Simulation summary

We ran MACE-MPA-0+D3(BJ) (machine-learned potential) on hexagonal ZnO (space group P6_3mc) and found that its cell volume per atom is 12.2 Å3/atom.

We ran DFT (r2SCAN) on orthorhombic TaIrO4 (space group Pmmm) and found that its calculated band gap is 0.00 eV.

We ran rev-vdW-DF2 on rhombohedral PbSnI4 (space group R-3m) and found that its lattice parameter along the a axis is 4.526 angstrom, its lattice parameter c is 42.27 angstrom, its crystal density is 5.538 g/cm^3 and its mean distance to the closest neighbouring atom is 3.226 angstrom.

We ran HSE06@PBE on CdMgC2S6 (space group R-3) (+0.5% biaxial strain in the (0001) plane) and found that its calculated band gap is 1.83 eV.

We ran CHGNet 0.3.0 (machine-learned potential) on ZrTiO4 (space group Pc) (-3.6% biaxial strain in the (010) plane) and found that its elastic strain energy is 21.39 meV per atom and its direction-averaged in-plane stress σ_ip (positive for tension) is -8.416 GPa.

We ran DFT-PBEsol on orthorhombic GeSc2SeTe3 (space group Imm2) and found that its distance from Se to its farthest first-shell neighbor is 2.862 angstrom.

We ran DFT (r2SCAN) on a sheet of NaBiCl4 and found that its conduction band minimum below the vacuum level is 4.55 eV.

When orthorhombic In2GaSb3 (space group Imm2) (uniaxial strain ε = +1.2% along [100]) is calculated with PET-OMat-S (machine-learned potential), the cell volume per atom is 34.4 Å3/atom.

We ran rev-vdW-DF2 on monoclinic SnMoSe4 (space group P2/m) and found that its cell volume per atom is 23.5 Å3/atom.

When orthorhombic HfTa3NbC5 (space group Imm2) (under biaxial strain of +0.75% in the (001) plane) is calculated with PET-OMat-S (machine-learned potential), the elastic strain energy is 2.251 meV per atom and the direction-averaged in-plane stress σ_ip (positive for tension) is 4.167 GPa.

We ran DFT-PBEsol on rhombohedral Ga6AlAs7 (space group R3m) (uniaxial strain ε = -1.5% along [1-100]) and found that its CBM effective mass is 0.04 m0.

We ran WC on cubic PbTaO3 (space group Pm-3m) and found that its density of states within about 0.2 eV of the Fermi energy is 0.435 states/eV per atom.